DFT results

Q: What does r2SCAN+rVV10 give for S vacancy in freestanding monolayer 1T-PtS₂ (remark: such values missed their lab check)?
A: The (1+/0) donor level above the valence band is 0.17 eV, the (1+/0) donor level below the conduction band is 1.90 eV, the (+1/0) transition level referenced to vacuum is -6.51 eV, the (0/1−) acceptor level above the valence band is 1.88 eV, the (0/1−) acceptor level below the conduction band is 0.19 eV and the (0/-1) transition level referenced to vacuum is -4.80 eV.

Q: What does DFT-HSE06 give for In at the Si position in tetragonal ordered Ge₀.₂₅Si₀.₇₅ (P4̄m2, tetragonal) (ordered alloy, host site 2g (neighbors: 2 × Si, 2 × Ge, ⟨d⟩ = 2.38 Å)) (remark: may be too deep; this method missed its lab check)?
A: The (0/1−) acceptor level above the valence band is 0.16 eV and the (0/1−) acceptor level below the conduction band is 0.76 eV.

Task: estimate the DD-r2SCAN result for As at the N position complexed with a vacant N site in wurtzite GaN (P6₃mc, hexagonal) (minimum-energy configuration at every charge state) (remark: its two charges lie on unlike sites or axes; not checked against measurements).
Answer: (1+/0) donor level above the valence band 2.89 eV, rate of change with pressure of E_T − E_V for the (+1/0) level -9 meV/GPa and linear pressure coefficient of E_CBM − ε(+1/0) 47 meV/GPa

Task: estimate the HISS result for Sb at a substitutional site complexed with a lattice vacancy in alpha-Ge (spin magnetic moments of 2 and 1 μB in charge states -1 and -2, respectively) (remark: the spin is unsure; this method missed its lab check).
Answer: (1−/2−) double acceptor level above the valence band 0.60 eV and (1−/2−) double acceptor level below the conduction band 0.46 eV